TiN (100) (bare starting surface, added fluorine coverage 5.6 nm⁻²), recoil ejection of F from the surface, kick along the outward normal to the F atom, which has 1 F-Ti bond to the surface and is outermost, 0.71 nm² cell at 0 K by r2SCAN meta-GGA → d(F–Ti) for the bond to the surface before the kick 1.79 Å, Bader partial charge on the recoil fluorine atom before it is kicked -0.63 e, mean Bader charge ⟨q_Ti⟩ of its bonding partners before the recoil 2.03 e